uncoated W2N(001) in the tetragonal β-Mo2N structure type, ordered monolayer of the thiol C6H6S (R-SH → RS* + ½ H2, R = phenyl), areal density 3.64 nm⁻², 2-molecule supercell | optB88-vdW on rev-vdW-DF2 geometries (remark: not checked against measurements; noisy by about 0.05 eV) | work function of the unfunctionalized surface: 4.23 eV
GaF3(01-12) carrying one additional GaF3 formula unit, reaction Ga(NMe2)3* → Ga(NMe2)3(g) at the added Ga atom (originally bonded to 6 F), 2.01 nm² surface cell | RPBE//r2SCAN+rVV10 (remark: not checked against measurements) | etch product desorption energy: 1.04 eV
α-Al2O3 in R-3c, C on O's site next to Ca on Al's site, in its lowest form at each charge | DFT (r2SCAN) (remark: the pair may not be bound; the supercell may bias an open shell's anisotropy; not checked against measurements) | linear strain dependence of the formation energy under in-plane biaxial tension on (001), defect charge -2, Fermi level pinned at the valence band edge: -758 meV/% | rate of change of the formation energy with uniaxial-stress tensile strain along [100], q = -2, Fermi energy at the valence band edge, lowest value over orientations: -280 meV/% | formation energy change per unit tensile strain under [100] uniaxial stress, highest value over orientations, q = -2, E_F at the valence band maximum: -257 meV/%
monoclinic hafnium dioxide in P21/c, Zr–Cu defect pair (Zr_Hf–Cu_i), charge -1, atom: Cu with 4 O at 1.95 to 2.38 Å, 4 Hf at 2.54 to 2.81 Å and 1 Zr at 2.58 Å, part of the defect | HSE06 ΔSCF on r2SCAN geometries (remark: such values missed their lab check, which had only other elements) | Cu 2p core-level shift with respect to Cu_Hf in the -3 charge state: 2.40 eV
zinc-blende SiGe, P–vacancy defect pair (P_Ge–V_Si), ordered alloy, total magnetic moment 1 μB for q = 0 and 2 μB for q = -1 | HISS + one-dimensional multiphonon theory with HSE06 coupling (remark: the spin is unsure; the carrier changes its orbital on the way; from an extrapolated curve; other routes probably dominate; such values missed their lab check badly, and real capture can be far faster) | direct multiphonon hole capture cross-section at 300 K, charge state -1: 4.9e-18 cm²
reactant complex (RC) for the ligand-exchange reaction AlH2(CH3) + BH3 → AlH3 + BH2CH3 in the gas phase, multiplicity: singlet | ωB97X-D3(BJ) | Al-C internuclear distance for the bond broken in going from reactants to products: 1.94 Å | bond order (Mayer) of the Al–C bond broken on going from reactants to products: 1.13 | B-H internuclear distance for the bond broken in going from reactants to products: 1.28 Å | bond order (Mayer) of the B–H bond broken on going from reactants to products: 0.54 | Al–H separation for the bond created by the reaction: 1.76 Å | Mayer bond order of the Al–H bond formed in the reaction: 0.42
wurtzite Al0.67Sc0.33N(0001) film sandwiched between two Mo(110) electrodes under short-circuit boundary conditions, 8 cation planes thick, ordered alloy with zigzag chains of the rarer cation, bcc Mo strained to fit the film, abrupt single-domain model, with Sc in place of all the outermost cations at its top interface | RPBE on r2SCAN+rVV10 geometries (remark: not checked against measurements; carriers spilled into the film in r2SCAN+rVV10, so barriers and fields reflect a pinned band edge, not the interface; such voltages were far off in lab checks, mostly with the wrong sign) | V_built-in (top-electrode minus bottom-electrode electron barrier, zero electric displacement): -0.30 V
otherwise clean AlN(10-10), reaction Zn(C2H5)2(g) + NH2* → NH(ZnC2H5)* + C2H6(g) (exchange with a surface group; the two bonds swap partners) at a surface Al atom, a neighbouring N bears H, 1.23 nm² cell | HSE06-D3(BJ)//r2SCAN+rVV10 (remark: not checked against measurements; a barrierless path may exist; a higher saddle may lie on the way; a lower path may exist; the saddle covers only a later part of the step) | E_TS − E_IS (activation barrier from the start of the path): 1.09 eV | ΔE_TS (vs. separated reactants): -2.09 eV | overall energy barrier including desorption (largest rise from any state to a subsequent one): 1.26 eV